Formula	Symmetry	Functional	Calculated volume deformation potential of the minimum direct band gap [eV]	Inverse volume compressibility [GPa]
trigonal Cr$_{2}$BiTlO$_{8}$	No. 147	r2SCAN	2.16	13.8